Calculated properties

Formula & Symmetry & System & Theory & Remark & Substitution energy E$_{sub}$ [eV] \\
\hline
Co$_{2}$P$_{2}$Ta & P$\bar{3}$m1 & Te-on-P substitution (Te$_{P}$), 1/12 substitution & HSE06 & - & 3.30 \\
Ge$_{2}$N$_{2}$O & Cm & W-on-Ge substitution (W$_{Ge}$), 1/12 substitution & BLYP & doubtful: it includes the strain energy of another functional's geometry & 0.24 \\
Ca2MnSe3 & Cmcm & Cu substituting for Mn, 1 in 6 & PET-OMat-S (machine-learned potential) & - & 0.34 \\
Nb$_{2}$Pt$_{3}$ & C2/m & Au-on-Pt substitution (Au$_{Pt}$) (next to 8 Nb and 4 Pt), 1/21 substitution & SevenNet-0 (machine-learned potential) & - & 1.02 \\
L12 TiCo3 & Pm-3m & Sn substituting for Co, 1 in 24 & PBEsol & - & -0.18 \\
TaSn2S2Se4 & P3m1 & Cl substituting for S (next to 3 Ta), 1 in 8 & PET-OMat-S (machine-learned potential) & doubtful: it includes the strain energy of another functional's geometry & -0.98 \\
Pb2SeS & P4/mmm & Sb substituting for Se, under +0.75% of biaxial strain in the (001) plane, 1 in 8 & SCAN & doubtful: it includes the strain energy of another functional's geometry & 1.97 \\
Cd$_{6}$SSe$_{2}$Te$_{3}$ & Pmm2 & Cl-on-Se substitution (Cl$_{Se}$), 1/4 substitution & PBEsol & doubtful: it includes the strain energy of another functional's geometry & 0.38 \\
BiBrCa$_{4}$Te$_{2}$ & I4/mmm & Se-on-Te substitution (Se$_{Te}$), 1/10 substitution & LDA & - & -0.59 \\
ordered Mg$_{0.625}$Zn$_{0.375}$ & P6$_{3}$/mcm & Au-on-Mg substitution (Au$_{Mg}$) (8-fold site), 1/20 substitution & HSE06 & doubtful: it includes the strain energy of another functional's geometry & -0.98 \\
lanthanum diselenide & P2$_{1}$/c & S-on-Se substitution (S$_{Se}$) (next to 1 Se), 1/16 substitution & r2SCAN+D4 & - & -0.17 \\
cinnabar-type mercury(II) selenide & - & Sn-on-Hg substitution (Sn$_{Hg}$), 1/12 substitution & r2SCAN+rVV10 & - & 0.04 \\
Au$_{7}$Ga$_{4}$Y$_{3}$ & P$\bar{1}$ & Al-on-Ga substitution (Al$_{Ga}$) (5-fold site), 1/8 substitution & HSE06 & - & -0.22 \\
CaCrF5 & C2/c & In substituting for Ca, 1 in 4 & r2SCAN+rVV10 & doubtful: it includes the strain energy of another functional's geometry & 6.13 \\
InGaS2 & I4/mcm & Hg substituting for Ga, 1 in 8 & r2SCAN & - & 2.36 \\
Y2Ir3AuSi4 & C222 & As substituting for Si (site 2 of 3), 1 in 12 & PBEsol & - & 0.77 \\
AsS$_{3}$Sb & Pnma & Pb-on-Sb substitution (Pb$_{Sb}$), 1/8 substitution & r2SCAN+rVV10 & doubtful: the cells may differ in a second way, such as a distortion that only some of them made, so their differences needn't come from the stated change & -0.13 \\
Mn5Si3-type pentatitanium trisilicide & - & Sb-on-Si substitution (Sb$_{Si}$), 1/18 substitution & TM & doubtful: it includes the strain energy of another functional's geometry & 0.93 \\
α-PbO2 & Pbcn & Si substituting for Pb, 1 in 8 & HSE06 & doubtful: it includes the strain energy of another functional's geometry & -4.33 \\
CuGeSr & P4/nmm & Ni-on-Cu substitution (Ni$_{Cu}$), 1/8 substitution & SevenNet-l3i5 (machine-learned potential) & - & -0.35 \\
Te$_{4}$Zr$_{5}$ & I4/m & Lu-on-Zr substitution (Lu$_{Zr}$) (7-fold site), 1/15 substitution & r2SCAN+SOC & doubtful: it includes the strain energy of another functional's geometry & -0.12 \\
In4P3Sb & Amm2 & As substituting for Sb, 1 in 4 & SCAN+rVV10 & doubtful: it includes the strain energy of another functional's geometry & -0.54 \\
Pb3Sn2HgTe6 & P-1 & Sb substituting for Te (next to 3 Pb and 3 Sn), 1 in 18 & MACE-MPA-0 (machine-learned potential) & - & 0.91 \\
zirconium orthogermanate & C2/c & Bi-on-Ge substitution (Bi$_{Ge}$), 1/4 substitution & LDA & doubtful: it includes the strain energy of another functional's geometry & 3.79 \\